Simulation summary

- underdense amorphous InGaZnO₄ of density 5.24 g/cm³, O atom (bonded to 1 In, 2 Ga and 1 Zn; 3.64 Å from the defect) at an O vacancy (charge +2; the missing O was bonded to 2 In and 1 Zn; nearest metals In at 2.0 Å, In at 2.1 Å, Zn at 2.3 Å, Ga at 3.1 Å and Zn at 3.2 Å): DFT (r2SCAN) (remark: not checked against measurements; a learned potential made the glass; includes a lasting rearrangement of the glass; without the cell's charged background, about 0.2 eV higher per unit of positive charge; with the core hole its sign may differ) initial-state ΔBE(O 1s) vs. the O mean in the defect-free film 0.07 eV, change in the atom's initial-state O 1s binding energy on introducing the defect 0.27 eV